Computed values

Compound  Space group  Method  Result
alpha-NiMoO4  C2/m  r2SCAN+U  gap slope with pressure -11.2 meV/GPa; calculated gap slope with log volume 1.52 eV; calculated least direct gap slope with log volume 2.30 eV; log moment slope with log volume -0.03; hydrostatic bulk modulus 136 GPa
Cu4O(SeO3)3  P-1  r²SCAN  gap slope with pressure 6.0 meV/GPa; calculated gap slope with log volume -0.20 eV; calculated least direct gap slope with log volume -0.16 eV; log moment slope with log volume -0.04; hydrostatic bulk modulus 33.6 GPa
SrYCoO4  I4mm  r2SCAN+U  gap slope with pressure 4.4 meV/GPa; calculated gap slope with log volume -0.76 eV; calculated least direct gap slope with log volume -2.99 eV; hydrostatic bulk modulus 171 GPa
KMgH9C2O10  P-1  r²SCAN  gap slope with pressure 179 meV/GPa; calculated gap slope with log volume -5.45 eV; calculated least direct gap slope with log volume -5.77 eV; hydrostatic bulk modulus 30.4 GPa